Ba2TiMoO6 (I4/mmm) by r2SCAN+U => average Bader volume per Ba atom 20.6 Å^3, average Bader volume per Ti atom 6.9 Å^3, average Bader volume per Mo atom 10.3 Å^3, average Bader volume per O atom 12.2 Å^3
LaPdGaGe₂ (I4̄m2, #119) by DFT-r2SCAN => average Bader volume per La atom 22.4 Å^3, average Bader volume per Pd atom 20.4 Å^3, average Bader volume per Ga atom 16.8 Å^3, average Bader volume per Ge atom 19.9 Å^3
Li4FeNbPo2O12 (P1) by DFT-r2SCAN => average Bader volume per Li atom 3.0 Å^3, average Bader volume per Fe atom 7.4 Å^3, average Bader volume per Nb atom 8.9 Å^3, average Bader volume per Po atom 12.0 Å^3, average Bader volume per O atom 13.7 Å^3
potassium hexafluoroaurate (KAuF₆) (R3̄m, #166) by DFT-r2SCAN => average Bader volume per K atom 19.0 Å^3, average Bader volume per Au atom 11.4 Å^3, average Bader volume per F atom 15.1 Å^3
Sc5HfPd6 (Immm) by DFT-r2SCAN => average Bader volume per Sc atom 11.0 Å^3, average Bader volume per Hf atom 13.9 Å^3, average Bader volume per Pd atom 24.5 Å^3
NiZn2 (Pnma) by DFT-r2SCAN => average Bader volume per Ni atom 12.7 Å^3, average Bader volume per Zn atom 12.1 Å^3
C₂₂H₁₈Ag₄N₄O₈ (P1̄, #2) by r2SCAN+rVV10 => average Bader volume per Ag atom 19.3 Å^3, average Bader volume per C atom 8.5 Å^3, average Bader volume per O atom 14.8 Å^3, average Bader volume per N atom 12.2 Å^3, average Bader volume per H atom 5.8 Å^3
Ba₂Ca₂P₂S (I4/mmm, #139) by r2SCAN+rVV10 => average Bader volume per Ba atom 31.8 Å^3, average Bader volume per Ca atom 14.2 Å^3, average Bader volume per P atom 48.5 Å^3, average Bader volume per S atom 27.1 Å^3
La₈Rh₅Ag (I4̄, #82) by DFT-r2SCAN => average Bader volume per La atom 24.0 Å^3, average Bader volume per Rh atom 30.2 Å^3, average Bader volume per Ag atom 30.7 Å^3
tavorite lithium vanadium fluorophosphate by r2SCAN+U => average Bader volume per Li atom 3.2 Å^3, average Bader volume per V atom 7.8 Å^3, average Bader volume per P atom 2.7 Å^3, average Bader volume per O atom 15.1 Å^3, average Bader volume per F atom 13.0 Å^3
LiFePtO₄ (Imma, #74) by r2SCAN+U => average Bader volume per Li atom 3.4 Å^3, average Bader volume per Fe atom 7.6 Å^3, average Bader volume per Pt atom 12.7 Å^3, average Bader volume per O atom 13.4 Å^3
Cu₂ZnF₆ (Pnnm, #58) by r2SCAN+U => average Bader volume per Cu atom 9.3 Å^3, average Bader volume per Zn atom 8.6 Å^3, average Bader volume per F atom 13.4 Å^3
Pd5TlSe (P4/mmm) by DFT-r2SCAN => average Bader volume per Pd atom 16.8 Å^3, average Bader volume per Tl atom 17.5 Å^3, average Bader volume per Se atom 16.3 Å^3
Hf₂ZrCo₂Si₃ (Cmcm, #63) by DFT-r2SCAN => average Bader volume per Hf atom 14.1 Å^3, average Bader volume per Zr atom 14.6 Å^3, average Bader volume per Co atom 13.9 Å^3, average Bader volume per Si atom 17.0 Å^3
Zr2FeCu (P4/mmm) by DFT-r2SCAN => average Bader volume per Zr atom 15.3 Å^3, average Bader volume per Fe atom 19.0 Å^3, average Bader volume per Cu atom 18.3 Å^3
TlLaTiO₄ (P4/nmm, #129) by r2SCAN+rVV10 => average Bader volume per Tl atom 26.6 Å^3, average Bader volume per La atom 17.4 Å^3, average Bader volume per Ti atom 7.1 Å^3, average Bader volume per O atom 13.2 Å^3
SrAg₂Ga₂ (I4/mmm, #139) by DFT-r2SCAN => average Bader volume per Sr atom 19.6 Å^3, average Bader volume per Ag atom 23.7 Å^3, average Bader volume per Ga atom 21.2 Å^3
Ca₃Rh₂Sn₇ (Cmmm, #65) by DFT-r2SCAN => average Bader volume per Ca atom 15.2 Å^3, average Bader volume per Rh atom 24.7 Å^3, average Bader volume per Sn atom 29.5 Å^3
FrBa₂Co₂F₉ (R3m, #160) by r2SCAN+U => average Bader volume per Fr atom 30.1 Å^3, average Bader volume per Ba atom 23.4 Å^3, average Bader volume per Co atom 9.3 Å^3, average Bader volume per F atom 13.6 Å^3
Nb₄AuC₃ (P6₃/mmc, #194) by DFT-r2SCAN => average Bader volume per Nb atom 12.0 Å^3, average Bader volume per Au atom 22.7 Å^3, average Bader volume per C atom 11.5 Å^3
YNiIn5 (P4/mmm) by DFT-r2SCAN => average Bader volume per Y atom 16.7 Å^3, average Bader volume per Ni atom 16.0 Å^3, average Bader volume per In atom 24.7 Å^3
Zr₂FeH₅ (P4/ncc, #130) by DFT-r2SCAN => average Bader volume per Zr atom 13.5 Å^3, average Bader volume per Fe atom 13.1 Å^3, average Bader volume per H atom 5.5 Å^3
ordered YAlSn₀.₅Si₀.₅ (Amm2, #38) by DFT-r2SCAN => average Bader volume per Y atom 16.7 Å^3, average Bader volume per Al atom 16.5 Å^3, average Bader volume per Sn atom 33.3 Å^3, average Bader volume per Si atom 30.0 Å^3
ZrPd₂Au (I4/mmm, #139) by DFT-r2SCAN => average Bader volume per Zr atom 12.7 Å^3, average Bader volume per Pd atom 17.3 Å^3, average Bader volume per Au atom 19.6 Å^3